DFT results

CdHg2Mg2Te5 in R3m by PET-OMAD-S (machine-learned potential) (remark: without LO-TO splitting) -> ω_max(Γ) 260 cm-1
Y3Co2Ga in P4/mmm, #123, (001) in-plane biaxial strain of -2.25%, no out-of-plane cell relaxation by r2SCAN meta-GGA (remark: without LO-TO splitting) -> ω_max(Γ) 195 cm-1
Nb2GeC MAX phase in P63/mmc, #194 by r2SCAN meta-GGA (remark: without LO-TO splitting) -> ω_max(Γ) 600 cm-1
BaAlGaSe4 in Ama2 by r2SCAN meta-GGA (remark: without LO-TO splitting) -> ω_max(Γ) 393 cm-1
Mg2Cd3S5 in R-3m, #166 by r2SCAN meta-GGA (remark: without LO-TO splitting) -> ω_max(Γ) 365 cm-1
LuSnSbO6 in P312, #149 by r2SCAN+D3(BJ) (remark: without LO-TO splitting) -> ω_max(Γ) 691 cm-1
CdSc3N in Pm-3m by MACE-MPA-0 (machine-learned potential) (remark: without LO-TO splitting) -> ω_max(Γ) 367 cm-1
Ga2AlAs3 in I-4m2, #119, +2% biaxial strain parallel to (001) by DFT (PBEsol) (remark: without LO-TO splitting) -> ω_max(Γ) 360 cm-1
Zr3TaC2N2 in R-3m, -1.5% biaxial strain in the (0001) plane by DFT (PBEsol) (remark: without LO-TO splitting) -> ω_max(Γ) 668 cm-1
InAsO2 in R-3m, #166, cell parameters taken from InScO2 by DFT (PBEsol) (remark: without LO-TO splitting) -> ω_max(Γ) 546 cm-1
Rb2LiRhBr6 in P-3m1, #164, under uniaxial strain of +1% in the [11-20] direction by DFT (PBEsol) (remark: without LO-TO splitting) -> ω_max(Γ) 291 cm-1
TiCu2Al in Fm-3m by HSE06 hybrid DFT (remark: without LO-TO splitting) -> ω_max(Γ) 291 cm-1